First-principles data

| crystal | case | method | remark | result |
|---|---|---|---|---|
| aqueous Si(OSiH3)2F-OSiH3 + H2F3⁻ reaction (Si–O cleavage, SiO2 cluster model) | 3 further explicit waters, etchant at 1 mol/L, associative path | ωB97M-V/C-PCM//B3LYP-D4 | this method missed its lab check; the change with temperature is unreliable | per-bond log10 TST rate (rate in s⁻¹) for 1 M etchant at T = 80 °C 2.3 |
| the aqueous oxidation of the Si-Ge bond of SiH2(GeH3)-GeH3 (a cluster model of SiGe) by H2O2 | 3 further explicit waters, etchant at 1 mol/L, multistep oxidation | PBE0-D3(BJ)/SMD//B3LYP-D4 | this method missed its lab check; the change with temperature is unreliable; ωB97M-V's barriers for Ge and SiGe are far above those from measured etch rates | per-bond log10 TST rate (rate in s⁻¹) for 1 M etchant at T = 80 °C -5.7 |
| the aqueous cleavage of the Si-N bond of Si(OH)3-NH2 (a cluster model of silicon nitride) by H3PO4 | 3 further explicit waters, etchant at 1 mol/L, associative path | ωB97M-V/C-PCM//B3LYP-D4 | this method missed its lab check; the change with temperature is unreliable; ωB97M-V's Si-N barriers are far below those from measured etch rates | per-bond log10 TST rate (rate in s⁻¹) for 1 M etchant at T = 80 °C 9.8; per-bond log10 TST rate (rate in s⁻¹) for 1 M etchant at T = 160 °C 9.5 |
| oxidation of the In–P bond in the InP cluster model In(OH)2(H2O)-PH2 by H2O2 in aqueous solution | 3 further explicit waters, etchant at 1 mol/L, multistep oxidation | ωB97M-V/C-PCM//B3LYP-D4 | this method missed its lab check; the change with temperature is unreliable; probably too high, as this functional overestimates saddles with a long O-O bond; the metal has fewer neighbors than in many solids, so may react far more easily than its film; the metal may hold too few waters; ωB97M-V's barriers on metals are below measured ones | per-bond log10 TST rate (rate in s⁻¹) for 1 M etchant at T = 80 °C -6.8 |
| reaction Si(OH)3-OAl(OH)2(H2O) + OH⁻ (aqueous Si–O cleavage, Al silicate cluster model) | 3 further explicit waters, etchant at 1 mol/L, associative path | LC-ωPBE-D3(BJ)/SMD//B3LYP-D4 | this method missed its lab check; the change with temperature is unreliable; the metal has fewer neighbors than in many solids, so may react far more easily than its film; the metal may hold too few waters; forms with a further bridge, which can be much lower, were left out | per-bond log10 TST rate (rate in s⁻¹) for 1 M etchant at T = 80 °C -3.6 |
| the aqueous cleavage of the Si-O bond of Si((CH2)3NH2)(OH)2-OSiH3 (a cluster model of a low-k film or a silane's monolayer) by HF | 3 further explicit waters, etchant at 1 mol/L, associative path | PBE0-D3(BJ)/SMD//B3LYP-D4 | this method missed its lab check; the change with temperature is unreliable | per-bond log10 TST rate (rate in s⁻¹) for 1 M etchant at T = 80 °C 4.1 |
| aqueous cleavage of the Si-C bond of Si(OH)3-CH2Cl (a cluster model of a low-k film, as made or after a plasma) by OH⁻ | 3 further explicit waters, etchant at 1 mol/L, associative path | ωB97M-V/C-PCM//B3LYP-D4 | this method missed its lab check; the change with temperature is unreliable | per-bond log10 TST rate (rate in s⁻¹) for 1 M etchant at T = 80 °C 0.0 |
| the aqueous cleavage of the Si-H bond of Si(GeH3)3-H (a cluster model of SiGe) by water | 3 further explicit waters, in pure water, associative path | LC-ωPBE-D3(BJ)/SMD//B3LYP-D4 | this method missed its lab check; the change with temperature is unreliable | base-10 logarithm of the per-bond Eyring rate (s⁻¹) in neat water at 80 °C -10.1; base-10 logarithm of the per-bond Eyring rate (s⁻¹) in neat water at 160 °C -7.5 |
| the aqueous cleavage of the Si-O bond of Si(OH)3-OSi(OH)3 (a cluster model of SiO2) by H2O2 (keeping its O-O bond) | 3 further explicit waters, etchant at 1 mol/L, associative path | r2SCAN-D4/SMD//B3LYP-D4 | this method missed its lab check; the change with temperature is unreliable | per-bond log10 TST rate (rate in s⁻¹) for 1 M etchant at T = 80 °C 1.0 |
| nucleophilic cleavage of the Ge–O bond in GeH3-OH by aqueous F⁻ | 3 further explicit waters, etchant at 1 mol/L, associative path | DLPNO-CCSD(T)/CBS//B3LYP-D4 plus ωB97M-V/SMD solvation | this method missed its lab check; the change with temperature is unreliable; rough, as its top isn't a saddle | per-bond log10 TST rate (rate in s⁻¹) for 1 M etchant at T = 80 °C -1.8 |
| the aqueous cleavage of the Si-O bond of Si(OH)3-OSiH3 (a cluster model of SiO2) by acid hydrolysis with H3O⁺ | 2 further explicit waters, etchant at 1 mol/L, associative path | ωB97M-V/C-PCM//B3LYP-D4 | this method missed its lab check; the change with temperature is unreliable; probably too high, as the hydronium must stay beside the bond | per-bond log10 TST rate (rate in s⁻¹) for 1 M etchant at T = 80 °C 0.3; per-bond log10 TST rate (rate in s⁻¹) for 1 M etchant at T = 160 °C 1.0 |
| aqueous cleavage of the Si-O bond of Si(OH)3-OCH3 (a cluster model of deposited SiO2) by acid hydrolysis with H3O⁺ | 3 further explicit waters, etchant at 1 mol/L, associative path | r2SCAN-D4/SMD//B3LYP-D4 | this method missed its lab check; the change with temperature is unreliable; probably too high, as the hydronium must stay beside the bond | per-bond log10 TST rate (rate in s⁻¹) for 1 M etchant at T = 80 °C 2.2; per-bond log10 TST rate (rate in s⁻¹) for 1 M etchant at T = 160 °C 2.2 |
| aqueous cleavage of the Si-O bond of Si(OH)-O at a corner of the prism Si6O9, on the edge between its two triangles, whose other corners bear H (a cluster model of SiO2) by HF2⁻ | 3 further explicit waters, etchant at 1 mol/L, associative path | LC-ωPBE-D3(BJ)/SMD//B3LYP-D4 | this method missed its lab check; the change with temperature is unreliable | per-bond log10 TST rate (rate in s⁻¹) for 1 M etchant at T = 80 °C 1.5 |
| the aqueous cleavage of the Si-N bond of Si(NH2)2F-NHSiH3 (a cluster model of silicon nitride) by HF2⁻ | 4 further explicit waters, etchant at 1 mol/L, associative path | PBE0-D3(BJ)/SMD//B3LYP-D4 | this method missed its lab check; the change with temperature is unreliable; probably overstates the barrier, as another protonated group would leave first; another path, with a much lower barrier, may be taken instead; ωB97M-V's Si-N barriers are far below those from measured etch rates | per-bond log10 TST rate (rate in s⁻¹) for 1 M etchant at T = 80 °C 5.0 |
| Si(OSiH3)(GeH3)2-GeH3 + OH⁻(aq) (Si–Ge cleavage, cluster model of SiGe under native oxide) | 3 further explicit waters, etchant at 1 mol/L, associative path | LC-ωPBE-D3(BJ)/SMD//B3LYP-D4 | this method missed its lab check; the change with temperature is unreliable; rough, as its top isn't a saddle; ωB97M-V's barriers for Ge and SiGe are far above those from measured etch rates | per-bond log10 TST rate (rate in s⁻¹) for 1 M etchant at T = 80 °C 5.6 |
| the aqueous cleavage of the Ga-O bond of Ga(OH)2(H2O)-OSn(OH)3 (a cluster model of an oxide of In, Ga, Zn or Sn, such as IGZO or ITO) by water | 3 further explicit waters, in pure water, hydrolysis | PBE0-D3(BJ)/SMD//B3LYP-D4 | this method missed its lab check; the change with temperature is unreliable; the metal has fewer neighbors than in many solids, so may react far more easily than its film; the metal may hold too few waters; ωB97M-V's barriers on metals are below measured ones; forms with a further bridge, which can be much lower, were left out | base-10 logarithm of the per-bond Eyring rate (s⁻¹) in neat water at 80 °C 9.0; base-10 logarithm of the per-bond Eyring rate (s⁻¹) in neat water at 160 °C 9.7 |
| Hf–O bond cleavage in the hafnium silicate cluster model HfF3–OSi(OH)3 by aqueous H2O2 with the reagent's O–O bond left intact | 3 further explicit waters, etchant at 1 mol/L, a path on which the metal first binds the new group | LC-ωPBE-D3(BJ)/SMD//B3LYP-D4 | this method missed its lab check; the change with temperature is unreliable; the metal has fewer neighbors than in many solids, so may react far more easily than its film; the metal may hold too few waters; ωB97M-V's barriers on metals are below measured ones; forms with a further bridge, which can be much lower, were left out | per-bond log10 TST rate (rate in s⁻¹) for 1 M etchant at T = 80 °C 2.9 |
| Si–Ge bond cleavage in Si(GeH3)(OH)2-GeH3 (SiGe cluster model) by OH⁻ and N(CH3)4⁺ in aqueous solution | 3 further explicit waters, etchant at 1 mol/L, its parts already together, associative path | ωB97M-V/C-PCM//B3LYP-D4 | this method missed its lab check; the change with temperature is unreliable; ωB97M-V's barriers for Ge and SiGe are far above those from measured etch rates | lg(k/s⁻¹) per bond from Eyring theory at 80 °C and c(preassociated etchant) = 1 mol/L 4.7 |
| acid-assisted (H3O⁺) Si–N bond breaking by H2O at Si(NH2)2-NH in the Si3N4 model ring Si(NH2)2NH(SiH2NH)2 in aqueous medium | 3 further explicit waters, etchant at 1 mol/L, associative path | ωB97M-V/C-PCM//B3LYP-D4 | this method missed its lab check; the change with temperature is unreliable; probably overstates the barrier, as another protonated group would leave first; another path, with a much lower barrier, may be taken instead; ωB97M-V's Si-N barriers are far below those from measured etch rates | per-bond log10 TST rate (rate in s⁻¹) for 1 M etchant at T = 80 °C 2.6; per-bond log10 TST rate (rate in s⁻¹) for 1 M etchant at T = 160 °C 4.3 |
| Si–N bond cleavage by F⁻ in the silicon nitride cluster model SiF3-N(SiH3)2 in aqueous solution | 3 further explicit waters, etchant at 1 mol/L, associative path | LC-ωPBE-D3(BJ)/SMD//B3LYP-D4 | this method missed its lab check; the change with temperature is unreliable; ωB97M-V's Si-N barriers are far below those from measured etch rates | per-bond log10 TST rate (rate in s⁻¹) for 1 M etchant at T = 80 °C 4.3 |
| SiF3-OB(OH)2 + OH⁻ reaction in water (Si–O cleavage, borosilicate glass cluster model) | 3 further explicit waters, etchant at 1 mol/L, associative path | DLPNO-CCSD(T)/CBS//B3LYP-D4 plus ωB97M-V/SMD solvation | this method missed its lab check; the change with temperature is unreliable | per-bond log10 TST rate (rate in s⁻¹) for 1 M etchant at T = 80 °C 0.9 |
| SiGe oxide etching by OH⁻(aq) (cluster Ge(OH)2F-OSiH3, Ge-O bond broken) | 3 further explicit waters, etchant at 1 mol/L, associative path | PBE0-D3(BJ)/SMD//B3LYP-D4 | this method missed its lab check; the change with temperature is unreliable | per-bond log10 TST rate (rate in s⁻¹) for 1 M etchant at T = 80 °C 6.3 |
| aqueous oxidation of the Ge-H bond of GeH(GeH3)2-H (a cluster model of germanium) by H2O2 with NH3 | 3 further explicit waters, etchant at 1 mol/L, its parts already together, one-step oxidation | LC-ωPBE-D3(BJ)/SMD//B3LYP-D4 | this method missed its lab check; the change with temperature is unreliable; B3LYP-D4 and ωB97M-V disagree, so the saddle may be misplaced; ωB97M-V's barriers for Ge and SiGe are far above those from measured etch rates | lg(k/s⁻¹) per bond from Eyring theory at 80 °C and c(preassociated etchant) = 1 mol/L -14.5 |
| the aqueous cleavage of the Si-N bond of Si(OH)3-NH2 (a cluster model of silicon nitride) by acetic acid | 3 further explicit waters, etchant at 1 mol/L, associative path | ωB97M-V/C-PCM//B3LYP-D4 | this method missed its lab check; the change with temperature is unreliable; ωB97M-V's Si-N barriers are far below those from measured etch rates | per-bond log10 TST rate (rate in s⁻¹) for 1 M etchant at T = 80 °C 8.4 |